According to HSEsol, ordered Si0.25Ge0.75C in Cm (remark: doubtful: it includes the strain energy of another functional's geometry) has an energy of mixing from SiC and GeC in the P63mc structure of 8.476 meV/atom.